Formula & Case & Method & Remark & Result \\
\hline
solution-phase oxidation by ClO⁻ of the Si–Si linkage in SiH(SiH$_3$)F–SiH$_3$ (a cluster mimicking silicon, with water as solvent) & explicit solvation by 3 extra waters, 1 molar etchant, oxidation in more than one elementary step & r²SCAN-D4/SMD//B3LYP-D4 & this method missed its lab check & Gibbs energy of the reactant complex relative to the separated reactants (25 °C) 21.5 kJ/mol; Gibbs energy of the intermediate relative to the separated reactants (adduct, 25 °C) -3.7 kJ/mol; Gibbs energy of the second transition state relative to the separated reactants (Si-O forms, Si-Si breaks and O-Cl breaks, 25 °C) -2.4 kJ/mol; Gibbs energy of the product complex relative to the separated reactants (25 °C) -476.9 kJ/mol \\
Ge–H bond of the SiGe model cluster GeH(SiH$_3$)$_2$–H oxidized by aqueous CH3C(O)OOH in the presence of HF & 3 more explicit waters, c(etchant) = 1 mol/L, etchant preassembled, oxidation in one step & ωB97M-V/SMD//B3LYP-D4 & this method missed its lab check & Gibbs energy of the reactant complex relative to the separated reactants (25 °C) 26.5 kJ/mol; Gibbs energy of the product complex relative to the separated reactants (25 °C) -335.9 kJ/mol \\